| Formula | Symmetry | System | Method | Remark | Result | lab value |
|---|---|---|---|---|---|---|
| V<sub>3</sub>Mo | Fm-3m, #225 | (110) facet, 8.5 Å film | WC | - | DOS within ~0.2 eV of E<sub>F</sub> 1.237 states/eV per atom | - |
| Cs2CoSeSF | P3m1 | - | PET-OMat-S (machine-learned potential) | - | mean atomic volume 23.9 Å³ per atom | - |
| CaMgW<sub>2</sub>O<sub>8</sub> | I-4, #82 | - | DFT-r2SCAN | doubtful: the cell and its end members may not have kept one structure | formation energy referenced to the I41/a phases of CaWO<sub>4</sub> and MgWO<sub>4</sub> 21.67 meV per atom | - |
| HgZnSSe | Cm, #8 | Te<sub>S</sub> center (next to 1 Hg and 3 Zn), 1 in 9 | DFT-r2SCAN | - | cell parameter a 7.091 Å; unit-cell edge length b 4.093 Å; c-axis length 20.59 Å; mean distance between the dopant and its 4 nearest neighbours 2.687 Å; lattice volume change on a per-atom basis 2.007 % | - |
| Pb3SnSe3Te | P4mm | (110) surface, 15.7 Å film | DFT-r2SCAN | - | specific surface energy 0.22 J m-2 | - |
| InAl<sub>4</sub>P<sub>2</sub>As<sub>3</sub> | I-4m2, #119 | Cd<sub>In</sub> center, 1 in 5 | DFT (LDA) | doubtful | total magnetic moment per cell 0.000 μ_B; maximum site-projected spin moment 0.000 μ_B | - |
| YAu<sub>2</sub> | I4/mmm, #139 | - | DFT-PBEsol | - | DOS within ~0.4 eV of E<sub>F</sub> 0.360 states/eV per atom | - |
| VB | Pnma | - | DFT-HSE06 | doubtful: it includes the strain energy of another functional's geometry | formation energy from the elements -0.99 eV per atom | VB (Cmcm): formation enthalpy -138.49 kJ/mol (298 K) |
| ordered YSe<sub>1.5</sub>S<sub>0.5</sub> | P1, #1 | - | DFT-r2SCAN | - | mean atomic volume 25.7 Å³ per atom | - |
| CdHgZn<sub>2</sub>Se<sub>4</sub> | Pmm2, #25 | v<sub>Cd</sub><sup>0</sup> center, 32-atom cell, from the pure elements | TM | doubtful: it includes the strain energy of another functional's geometry | E<sub>f</sub> 2.87 eV | - |
| magnesium sesquicarbide | Pnnm, #58 | - | DFT-HSE06 | - | calculated E<sub>g</sub> 2.45 eV | - |
| ZrWMoS<sub>6</sub> | - | Mo<sub>S</sub><sup>0</sup> center (next to 2 Mo and 1 W) in a sheet, 27-atom cell | r2SCAN+SOC | doubtful | WF 5.79 eV | - |
| ilmenite-type zinc metagermanate | R-3, #148 | Fe<sub>Zn</sub> center, 1 in 8 | r2SCAN+rVV10 | doubtful: the run may have ended in a false, metastable or unconverged electronic or spin state | calculated width of the largest electronic gap close to E<sub>F</sub> 2.156 eV; calculated HOMO-LUMO energy gap ΔE<sub>HL</sub> 0.000 eV | - |
| RhCu<sub>2</sub>Al<sub>3</sub> | P-3m1, #164 | - | DFT-PBEsol | - | minimum optical phonon frequency ω<sub>min</sub> at the Γ point (imaginary modes negative) 109.7 cm-1 | - |
| MnGa4Al | I4/mcm | neutral O interstitial, 24-atom cell, from the pure elements | DFT-PBEsol | - | E<sub>f</sub> -1.96 eV | - |
| W<sub>4</sub>Ni<sub>9</sub> | R-3m, #166 | - | DFT-PBEsol | without LO-TO splitting | maximum zone-center phonon frequency (no LO-TO splitting) 436 cm-1 | - |
| chalcopyrite CdSiAs2 | I-42d | Au substituting for Cd, 1 in 10 | DFT-PBEsol | doubtful | substitution energy 0.86 eV | - |
| Cr2GaC MAX phase | P63/mmc | Ag substituting for Ga, 1 in 8 | DFT-HSE06 | - | DOS within ~0.4 eV of E<sub>F</sub> 0.351 states/eV per atom | - |
| MnRh2Ga | Fm-3m | (110) surface, 8.4 Å film | DFT (LDA) | - | WF 4.78 eV | - |
| Li<sub>6</sub>NCl<sub>3</sub> | P-3m1, #164 | (11-20) facet, 3.6 Å film | HSE12 | - | calculated smallest direct gap 2.544 eV | - |
| Pb<sub>4</sub>Sn<sub>2</sub>Mg<sub>2</sub>Te<sub>7</sub>S | P1, #1 | - | DFT-HSE06 | - | formation energy from the elements -0.54 eV per atom | - |
| Ba4CaTe5 | - | (11-20) film, about 10 Å thick ({110} on the underlying cubic axes), with Sr for the outermost Ba | DFT-HSE06 | - | calculated E<sub>g</sub> 2.34 eV | - |
| V<sub>4</sub>AlSe<sub>8</sub> | F-43m, #216 | B<sub>i</sub><sup>0</sup> center, 26-atom cell | PBEsol+DMFT | - | maximum PM-phase persistent d-shell moment 1.323 μ_B; instantaneous d-shell moment (maximum over sites) 2.214 μ_B | - |
| NbWIrO<sub>9</sub> | P3, #143 | O<sub>i</sub><sup>0</sup> center, 36-atom cell, from the pure elements | MS-B86bl | doubtful: it includes the strain energy of another functional's geometry | E<sub>f</sub> 1.62 eV | - |